Calculated properties

InP (indium monophosphide), H interstitial defect, q = +1, defect density 1×10²⁰ cm⁻³, without phonon-carrier scattering by r2SCAN + T-matrix and Boltzmann transport (remark: this method missed its lab check on dopants that give free carriers; the defect's scattering is probably a little low; rough, as an atom is too loosely held to be harmonic) → reduction of the lattice thermal conductivity at 300 K 67 %, added thermal resistivity at 300 K 31 m K/kW
CHC(ads) on δ-Ni₂Si(100), Ni termination, axes chosen so that b < a < c, lateral cell area: 1.05 nm² by r2SCAN+rVV10//rev-vdW-DF2 (remark: not checked against measurements; the surface itself rearranges) → mean formation energy per adsorbate (8.6 per nm², against CH4(g) and H2(g)) 3.89 eV
unsupported (100) nanosheet comprising 5 cationic layers of t-HfO₂ (P42/nmc), indices defined for lattice constants 3.6, 3.6, 5.2 Å, nothing adsorbed by r2SCAN+rVV10 (remark: not checked against measurements) → mean cation Bader charge in cation layer 1 (counted from the surface, mean of both faces) 2.61 e, mean cation Bader charge in cation layer 2 (counted from the surface, mean of both faces) 2.67 e, mean cation Bader charge in cation layer 3 (counted from the surface, mean of both faces) 2.65 e
Ta-doped (101̄1)[12̄10] symmetric tilt grain boundary in hcp Ru, boundary loaded with 1.52 solute atoms per nm² by DFT-PBEsol (remark: the same calculation in r2SCAN missed its lab check) → segregation energy from its most stable site in bulk Ru (negative if bound) (most stable site) -0.40 eV
the gas-phase ion-pair formation e⁻ + CF3CH=CHF → CHFCHCF2⁺ + F⁻ + e⁻, parent molecule: (E)-1,3,3,3-tetrafluoropropene by PBE0-D3(BJ)//ωB97X-D3(BJ) (remark: not checked against measurements) → thermochemical threshold energy at 0 K 9.13 eV
the gas-phase dissociative electron attachment e⁻ + Hf(OiPr)2 → Hf(OiPr) + OiPr⁻ by B2GP-PLYP-D3(BJ)//ωB97X-D3(BJ) (remark: not checked against measurements) → thermochemical threshold energy at 0 K 3.63 eV
gas-phase dissociation ZnEt(iBu) → ZnEt + iBu by r2SCAN-D4//ωB97X-D3(BJ) (remark: not checked against measurements) → bond dissociation energy at 0 K 2.69 eV
polar orthorhombic (Pca21) Hf0.5Zr0.5O2 with Nb on 12.5% of the cation sites and N on 6.25% of the anion sites, stress-free, one quasi-random Hf14Zr14Nb4O60N4 cell by DFT-PBEsol (remark: not checked against measurements) → lattice constant a 5.232 Å, lattice constant b 5.012 Å, lattice constant c 5.048 Å
HfO₂ in the tetragonal P42/nmc phase with 3.12% lutetium and 3.12% niobium substitution on the cation sublattice, zero external stress, random alloy modelled by one Hf₃₀LuNbO₆₄ SQS by DFT-r2SCAN (remark: not checked against measurements; the atoms moved further after the cell was relaxed, which leaves some stress) → mean optical permittivity 4.75
gas-phase reaction Li(acac) → Li + acac, acac: acetylacetonato by CCSD(T)//PBE0-D3(BJ) (remark: not checked against measurements) → bond dissociation enthalpy at 298 K 481.1 kJ/mol
InGaZnO₄ quenched into the amorphous state at 3 K ps⁻¹, Ga atom (bonded to 4 O; 3.65 Å from the defect) at an O vacancy (charge 0; the missing O was bonded to 1 In and 2 Ga; nearest metals Ga at 1.5 Å, Ga at 1.7 Å, In at 2.4 Å, In at 3.2 Å and Ga at 3.6 Å) by HSE06 on r2SCAN geometries (remark: such values missed their lab check; a learned potential made the glass) → quadrupole coupling C_Q of ⁷¹Ga 13.5 MHz
cyclo[CH(O)CHCHCHCH]_ad + O_ad → cyclo[CCH(O)CHCHCH]_ad + OH_ad on the (211) surface of Rh by RPBE//rev-vdW-DF2 (remark: not checked against measurements) → reaction energy (each species adsorbed separately) 0.48 eV
gaseous WCp2H⁺, triplet, cation of: bis(cyclopentadienyl)hydridotungsten by ωB97M-V//ωB97X-D3(BJ) (remark: the singlet is spin-contaminated, so the true gap is probably about twice this) → electronic energy of the singlet relative to the triplet 0.28 eV
cubic Mo₃Si (trimolybdenum silicide) (space group Pm3̄n), random distribution of silicon vacancies, mean over directions with stationary atoms, defect-to-lattice-site ratio 3.1:100, or 12% of the silicon positions by r2SCAN + Kubo-Greenwood on PBEsol geometries (remark: not checked against measurements; the extrapolation to zero broadening is over 20% unsure) → residual resistivity 27.5 μΩ cm, residual resistivity per defect concentration 8.8 μΩ cm per % of sites
pair of neutral Cd and In atoms in vacuum, lowest-energy electronic solution found, vs. two non-interacting atoms by scalar-relativistic CCSD(T) (remark: not checked against measurements) → interaction energy (0.9 Å apart) 419.2 eV, interaction energy (1 Å apart) 272.7 eV, interaction energy (1.2 Å apart) 117.8 eV, interaction energy (1.3 Å apart) 76.30 eV, interaction energy (1.4 Å apart) 49.74 eV, interaction energy (1.5 Å apart) 32.76 eV
aqueous conversion of [Sr(H2PO4)(H2O)7]⁺ (square antiprismatic, singlet, ligand bound by 1 phosphoryl O, protonated at phosphoryl O ×2) to [Sr(H2PO4)(H2O)8]⁺ (tricapped trigonal prismatic, singlet, ligand bound by 1 phosphoryl OH, protonated at coordinated phosphoryl O and phosphoryl O), balanced by liquid water; ligand, in any protonation state: phosphate by r2SCAN-D4/SMD//B3LYP-D4 with no outer waters (remark: not checked against measurements) → standard Gibbs energy change at 25 °C 20.6 kJ/mol
alpha-cristobalite SiO₂ (101) surface carrying 4.9 × 10¹⁴ single silanols/cm², band of the O-C stretch of CH3 bonded to O (the 2nd highest in wavenumber of 3 such; one mode per cell) at the reacting site after the step O-H* + Hf(OMe)4 → O-Hf(OMe)3* + MeOH, A_cell = 1.6 nm² by DFT-PBEsol (remark: not checked against measurements; the product may have lower forms; rough, from few k-points) → infrared intensity (per cell, summed over both in-plane directions) 220 km/mol
polar orthorhombic (Pca21) HfO2 with Sc on 12.5% of the cation sites and compensating vacancies on 3.12% of the O sites, (111) film at +2% biaxial strain, one quasi-random Hf28Sc4O62 cell, single domain, axis 1 the long one and 3 along the polarization as counted from fluorite by DFT-PBEsol (remark: not checked against measurements) → piezoelectric constant e33 -0.46 C/m², piezoelectric constant e31 -1.28 C/m², piezoelectric constant e32 -0.98 C/m², piezoelectric constant e15 -0.09 C/m², piezoelectric constant e24 0.79 C/m²
dissociation of an isolated BH₃ molecule into BH₂ and H⁻ upon capture of a free electron by r2SCAN-D4//ωB97X-D3(BJ) (remark: not checked against measurements) → thermochemical threshold energy at 0 K 3.60 eV
L12 Ag₃Mg (space group Pm3̄m), single-crystalline, (111) top surface, in-plane current with I ⟂ [101̄], specularity parameter p = 0 at all surfaces by r2SCAN + a Boltzmann size-effect model (remark: not checked against measurements; its bulk resistivity comes from a calculation that missed its lab check) → square-wire resistivity at 295 K (5 nm wide) 21.6 μΩ cm, square-wire resistivity at 295 K (10 nm wide) 12.2 μΩ cm, square-wire resistivity at 295 K (20 nm wide) 7.48 μΩ cm
pair of neutral Ca and W atoms in vacuum, lowest-energy electronic solution found, vs. two non-interacting atoms by scalar-relativistic CCSD(T) (remark: not checked against measurements; lacks spin-orbit coupling, which matters here; less sure, as one determinant describes the pair poorly) → interaction energy (2 Å apart) 2.289 eV
SiH(CH₃)₃ on Mo(110) by r2SCAN+rVV10//rev-vdW-DF2 (remark: the same calculation in rev-vdW-DF2 missed its lab check on binding energies; some starts fell apart, so it may be short-lived) → harmonic free energy of adsorption at 10 Pa (200 °C) 0.58 eV, harmonic free energy of adsorption at 10 Pa (300 °C) 0.81 eV, harmonic free energy of adsorption at 10 Pa (400 °C) 1.03 eV
cubic GaAs (gallium monoarsenide) (space group F4̄3m), substitutional Mg on the Ga site at the As-core 30° Shockley partial, Burgers vector 1/6⟨112⟩, line along ⟨110⟩, glide plane (111), core structure: glide set, with its core atoms paired along the line, one defect per 16.0 Å of line by DFT-r2SCAN (remark: this method missed its lab check in Si; includes the potential of a charged line, which depends on the cell) → binding energy to the dislocation (positive if they attract, Fermi level 0.1 eV above the valence band) 0.56 eV, binding energy to the dislocation (positive if they attract, Fermi level 0.65 eV above the valence band) 0.56 eV
gas-phase dissociation NiF(acac) → NiF + acac, acac: acetylacetonato by r2SCAN-D4//ωB97X-D3(BJ) (remark: not checked against measurements; an electronic state is unsure) → bond dissociation energy at 0 K 4.53 eV
4H-carborundum (space group P6₃mc), Zr replacing C, 4H polytype, C k site, charge state +1, 1 unpaired electron, Zr relaxed off-site, free-carrier scattering neglected, defect concentration 1×10²⁰ cm⁻³ by r2SCAN + T-matrix and Boltzmann transport (remark: this method missed its lab check on dopants that give free carriers; the defect's scattering is probably a little low; leaves out scattering by the defect's spin or reorientation) → mean phonon-defect scattering rate from the force-constant change alone (2 THz) 0.33 ns⁻¹, mean phonon-defect scattering rate from the force-constant change alone (3 THz) 1.7 ns⁻¹, mean phonon-defect scattering rate from the force-constant change alone (4 THz) 6.1 ns⁻¹, mean phonon-defect scattering rate from the force-constant change alone (6 THz) 75 ns⁻¹, mean phonon-defect scattering rate from the force-constant change alone (8 THz) 230 ns⁻¹, mean phonon-defect scattering rate from the force-constant change alone (12 THz) 230 ns⁻¹
a Si vacancy near the interface of pseudomorphic Si0.5Ge0.5 on Si(001), 0.7 Å into the Si from interface 1, at a site bonded to 1 Ge + 3 Si by DFT-HSE06 (remark: one site in one model; a nearby site is lower; a lower state of another sort isn't counted; this method missed its lab check) → effective correlation energy U (charge +1) 0.10 eV
wurtzite AlN in which Be replaces 12.5% of the cations and 4.17% of the N sites are left vacant for charge compensation, zero external stress, random alloy modelled by one Al₄₂Be₆N₄₆ SQS by DFT-PBEsol (remark: not checked against measurements) → lattice constant a 3.099 Å, lattice constant c 4.946 Å
one N atom replacing one O atom in amorphous In-Zn oxide (In:Zn atomic ratio 2:1), Fermi level at Ec, μ referenced to ½E[N₂] and ½E[O₂] by DD-PBE0 (remark: a learned potential made the glass; not checked against measurements, and a related check on crystals missed) → standard deviation over sites of the formation energy (charge +1) 0.47 eV, standard deviation over sites of the formation energy (charge -1) 0.36 eV
amorphous In-Ga oxide (In:Ga = 2:1), In atom (bonded to 6 O; 3.93 Å from the defect) at interstitial H (charge +1; as a hydroxyl; nearest metals Ga at 2.5 Å, Ga at 2.6 Å, Ga at 2.6 Å, In at 2.8 Å and In at 2.9 Å) by HSE06 on r2SCAN geometries (remark: such values missed their lab check, which had only other elements; a learned potential made the glass) → quadrupole coupling C_Q of ¹¹⁵In -230 MHz
clean Si(001)-2×1, with one Ge atom just under the site, reaction PH3(g) → PH2* + H* (dissociative adsorption) at the two atoms of one dimer (bare Si and bare Si), 2.36 nm² cell by HSE06-D3(BJ)//r2SCAN+rVV10 (remark: r2SCAN+rVV10 missed its lab check on barriers) → activation barrier (from the adsorbed state) 0.80 eV, transition-state energy (relative to the separated reactants) -0.65 eV, reverse barrier 1.79 eV
fcc Ir bicrystal boundary of asymmetric tilt type, 19.1° about [111], plane pair (1̄ 5 4̄)/(1̄ 2 1̄) by DFT-r2SCAN → radius of the largest interstitial hole, to the nearest nucleus 2.20 Å
Si (elemental silicon), substitutional Ti, charge -1, spin 1/2, about D2d symmetry, nucleus: Si with 4 Si at 2.34 to 2.36 Å, 3.87 Å from the atom with the most spin, mean of 4 alike by DFT-HSE06 (remark: sensitive to the k-mesh; the isotropic part lacks core polarization) → principal ²⁹Si hyperfine value (smallest in size) -0.71 MHz, principal ²⁹Si hyperfine value (middle in size) -0.96 MHz, principal ²⁹Si hyperfine value (largest in size) -1.29 MHz